Calculated properties

* anti-aligned PtSe2 bilayer in the AbC AcB registry, sites labeled bottom to top, uppercase for anions and lowercase for cations: LDA (remark: not checked against measurements) calculated bandgap energy 0.39 eV
* P21/c monoclinic ZrO2 with 6.25% Y and 3.12% Ti cation-site substitution and 1.56% compensating O-site vacancies, fully relaxed, single Zr29Y2TiO63 SQS: r²SCAN+rVV10 (remark: not checked against measurements) calculated bandgap energy (counting any defect levels) 3.15 eV
* CaTiO3 perovskite, (110) film at +2% biaxial strain, space group Pna21: DD-PBE0 on r²SCAN+rVV10 geometries (remark: not checked against measurements) calculated bandgap energy 4.10 eV
* antipolar orthorhombic (Pbca) Hf0.5Zr0.5O2 with Ga on 6.25% of the cation sites and compensating vacancies on 1.56% of the O sites, clamped to the polar phase's (111) plane at -3% biaxial strain, in its own lowest orientation, one quasi-random Hf15Zr15Ga2O63 cell: HSE06 on r²SCAN+rVV10 geometries (remark: not checked against measurements) calculated bandgap energy (counting any defect levels) 4.97 eV
* 8-formula-unit anatase TiO2 cell containing 1 substitutional Lu_Ti and 1 interstitial H_i, energetically most favorable arrangement found, stress-free monoclinic cell (Cm): r²SCAN+rVV10 (remark: not checked against measurements; 4f levels left out) calculated bandgap energy 2.58 eV
* tetragonal (P42/nmc) HfO2 co-doped with 12.5 at.% Lu and 12.5 at.% Ta (cation basis), fully relaxed, single Hf24Lu4Ta4O64 SQS: HSE06 on r²SCAN+rVV10 geometries (remark: not checked against measurements) calculated bandgap energy (counting any defect levels) 5.39 eV
* antipolar HfO2 (orthorhombic, Pbca, No. 61) with site occupancies of 6.25% Al (cation) and 3.12% F (anion), fully relaxed, single Hf30Al2O62F2 SQS: PBEsol (remark: not checked against measurements) calculated bandgap energy (counting any defect levels) 4.13 eV
* polar o-phase ZrO2 with Ge replacing 12.5% of the cations plane by plane, in adjacent cation planes normal to its a axis, variable-cell relaxation to zero stress, Zr28Ge4O64 supercell: HSE06 on r²SCAN+rVV10 geometries (remark: not checked against measurements) calculated bandgap energy (counting any defect levels) 5.10 eV
* scandium-doped AlN, hexagonal BN-like polymorph with planarity enforced, 25% cation-site doping, wz (0001) in-plane lattice, ε∥ = -1%, 1 SQS, Al36Sc12N48: PBEsol (remark: the same calculation in HSE06 missed its lab check) calculated bandgap energy (counting any defect levels) 1.59 eV
* perovskite CaTiO3 with 1 Al for Ti and 1 interstitial H in 8 formula units, lowest arrangement found, stress-free, space group P1: DD-PBE0 on r²SCAN+rVV10 geometries (remark: not checked against measurements) calculated bandgap energy 3.98 eV
* wurtzite-type ZnO with magnesium on 25% of the cation sites, filling adjoining basal planes sequentially, no applied stress, Zn36Mg12O48 supercell, polarity inversion in 48 f.u. via the lowest-energy unconstrained route found: HSE06 on r²SCAN+rVV10 geometries calculated bandgap energy (at the transition state) 2.98 eV
* lanthanum-doped wurtzite GaN (16.7% of cation sites), (0001)-oriented film at -2% biaxial strain, single Ga40La8N48 special quasirandom structure: r²SCAN (remark: the same calculation in HSE06 missed its lab check) calculated bandgap energy (counting any defect levels) 1.67 eV